First-principles data

formula	case	method	remark	result
atomic F adsorbed on Al/Rh-terminated RhAl(110) precovered with 9.9 F per nm²	1.01 nm² cell	RPBE//rev-vdW-DF2	the same calculation in rev-vdW-DF2 missed its lab check on clean surfaces; the surface itself rearranges; the layer rearranges into a lower form than its reference; the layer has a lower arrangement that the search missed; the search may have missed a lower arrangement of the layer; may include a further rebuilding of the surface	adsorption energy (negative if bound) -4.14 eV; change in adsorption energy from the clean surface (positive if weaker) 0.16 eV
Sn(NMe2)4 adsorbed on hydroxylated monoclinic HfO2(001), with 7.6 bridging OH per nm²	coverage 0.95 per nm², intact	ωB97M-V//r²SCAN+rVV10	not checked against measurements; at best metastable, as a reacted form is lower in r2SCAN+rVV10	adsorption energy (negative if bound) -2.09 eV
O3 adsorbed on Ru(10-15) precovered with 1.2 dmbd per nm²	1.69 nm² cell, dmbd: 2,3-dimethylbutadiene	RPBE//rev-vdW-DF2	the same calculation in rev-vdW-DF2 missed its lab check on clean surfaces; includes a transfer of charge that depends on the cell, and is probably overstated; an adsorbed state may be short-lived; only a state on top of the layer, and a chemisorbed one may have been missed; it may split as it lands	adsorption energy (negative if bound) -0.43 eV
AlH(CH3)2 adsorbed on Al/Cu-terminated θ-CuAl2(101)	-	RPBE//rev-vdW-DF2	the same calculation in rev-vdW-DF2 missed its lab check	adsorption energy (negative if bound) -0.76 eV; formation energy (against Al(s), CH4(g) and H2(g)) 1.06 eV